## w-CoO(0001) with a bridging OH density of 5.7 × 10¹⁴ cm⁻² (Co native oxide model), tetrakis(dimethylamido)hafnium adsorbed on a full inhibitor layer of acetylacetone (enol) (bound by Hacac + OH* → C5H7O2* + H2O; 2.8 per nm²), slab cell with a surface area of 1.40 nm²
rev-vdW-DF2//r2SCAN+rVV10 results
remark: not checked against measurements; this method nearly closes the oxide's gap
non-dissociative adsorption energy (negative if bound): -0.63 eV

## amorphous Ta$_2$O$_5$ with 4.7×10¹⁴ OH/cm², bis(ethylcyclopentadienyl)ruthenium adsorbed on a full inhibitor layer of bis(dimethylamino)dimethylsilane (bound by SiMe2(NMe2)2 + H* → SiC4H12N* + C2H7N; 3.1 per nm²), slab cell with a surface area of 1.27 nm²
rev-vdW-DF2//r2SCAN+rVV10 results
remark: not checked against measurements; one patch of a glass that a learned potential made; the slab has a lower form
non-dissociative adsorption energy (negative if bound): -0.54 eV

## amorphous HfO$_2$ with 6.7×10¹⁴ OH/cm², methoxo(methyl)bis(methylcyclopentadienyl)hafnium adsorbed on a full inhibitor layer of (dimethylamino)trimethylsilane (bound by SiMe3(NMe2) + H* → SiC3H9* + C2H7N; 2.5 per nm²), slab cell with a surface area of 1.19 nm²
r2SCAN+rVV10 results
remark: not checked against measurements; includes a rearrangement of the surface; one patch of a glass that a learned potential made
non-dissociative adsorption energy (negative if bound): -0.82 eV

## clean TiN(100), bis(ethylcyclopentadienyl)ruthenium adsorbed on a full inhibitor layer of butyltrihydroxysilane (bound by Si(nBu)(OH)3 → SiC4H11O3* + ½ H2; 5.6 per nm²), slab cell with a surface area of 1.78 nm²
optB88-vdW//r2SCAN+rVV10 results
remark: not checked against measurements; its electronic state is in doubt
non-dissociative adsorption energy (negative if bound): -0.66 eV

## bare Mo(110), MoO2Cl2 adsorbed on a full inhibitor layer of (dimethylamino)trimethylsilane (bound by SiMe3(NMe2) → SiC5H14N* + ½ H2; 2.0 per nm²), 1.54 nm² cell
r2SCAN+rVV10 results
remark: not checked against measurements
non-dissociative adsorption energy (negative if bound): -1.96 eV

## methylated amorphous SiO2 (a model of SiOCH), with 2.8 Si-CH3 and 1.4 OH per nm², trimethylamine adsorbed, 1.45 nm² cell
HSE06-D3(BJ)//r2SCAN+rVV10 results
remark: not checked against measurements; one patch of a glass that a learned potential made; the slab may have a lower form
non-dissociative adsorption energy (negative if bound): -0.83 eV

## Cu$_2$O(100) with a bridging OH density of 5.6 nm⁻², as a model of the native oxide on Cu, H2 adsorbed on a full inhibitor layer of acetylacetone (enol) (bound by Hacac + OH* → C5H7O2* + H2O; 2.8 per nm²), slab cell with a surface area of 1.43 nm²
r2SCAN+rVV10 results
remark: this method missed its lab check on layers' densities and losses
non-dissociative adsorption energy (negative if bound): -0.03 eV

## β-Si$_3$N$_4$(0001) with mixed OH/NH termination (6.0 and 6.0 groups per nm², respectively), MoF6 adsorbed, slab cell with a surface area of 1.50 nm²
rev-vdW-DF2//r2SCAN+rVV10 results
remark: not checked against measurements; includes a surface proton's move; the slab has a lower form
non-dissociative adsorption energy (negative if bound): -0.41 eV

## clean tungsten (110) surface, tetrakis(dimethylamido)hafnium adsorbed on a full inhibitor layer of methoxytrimethylsilane (bound by SiMe3(OMe) → SiC4H11O* + ½ H2; 2.7 per nm²), slab cell with a surface area of 1.48 nm²
rev-vdW-DF2//r2SCAN+rVV10 results
remark: not checked against measurements
non-dissociative adsorption energy (negative if bound): -0.51 eV

## hydroxylated ZrO$_2$($\bar{1}$11) in the monoclinic phase, with 4.5 bridging OH/nm², pyridine adsorbed, slab cell with a surface area of 1.33 nm²
r2SCAN+rVV10 results
remark: not checked against measurements; includes a rearrangement of the surface
non-dissociative adsorption energy (negative if bound): -1.25 eV

## clean (111) face of CoSi$_2$ exposing a Si-Co-Si triple layer, tetrakis(dimethylamido)hafnium adsorbed, slab cell with a surface area of 1.10 nm²
r2SCAN+rVV10 results
remark: not checked against measurements
non-dissociative adsorption energy (negative if bound): -3.89 eV

## clean copper (111) surface, methoxo(methyl)bis(methylcyclopentadienyl)hafnium adsorbed on a full inhibitor layer of ethanol (bound by EtOH → C2H5O* + ½ H2; 4.7 per nm²), slab cell with a surface area of 1.48 nm²
optB88-vdW//r2SCAN+rVV10 results
remark: not checked against measurements
non-dissociative adsorption energy (negative if bound): -0.84 eV

## clean ruthenium (0001) surface, tetrakis(tert-butoxo)hafnium adsorbed on a full inhibitor layer of butanethiol (bound by BuSH → C4H9S* + ½ H2; 5.7 per nm²), less one molecule per cell,, slab cell with a surface area of 1.57 nm²
optB88-vdW//r2SCAN+rVV10 results
remark: not checked against measurements
non-dissociative adsorption energy (negative if bound): -1.14 eV

## clean platinum (111) surface, RuO4 adsorbed, slab cell with a surface area of 1.07 nm²
optB88-vdW//r2SCAN+rVV10 results
remark: not checked against measurements; a structure isn't fully relaxed; its electronic state is in doubt
non-dissociative adsorption energy (negative if bound): -1.82 eV

## amorphous TiO$_2$ with 4.1×10¹⁴ OH/cm², bis(cyclopentadienyl)dihydridomolybdenum adsorbed, slab cell with a surface area of 1.46 nm²
rev-vdW-DF2//r2SCAN+rVV10 results
remark: not checked against measurements; one patch of a glass that a learned potential made
non-dissociative adsorption energy (negative if bound): -1.21 eV

## clean cobalt (0001) surface, bis(ethylcyclopentadienyl)ruthenium adsorbed on a full inhibitor layer of (dimethylamino)trimethylsilane (bound by SiMe3(NMe2) → SiC5H14N* + ½ H2; 2.0 per nm²), slab cell with a surface area of 1.47 nm²
rev-vdW-DF2//r2SCAN+rVV10 results
remark: not checked against measurements
non-dissociative adsorption energy (negative if bound): -0.79 eV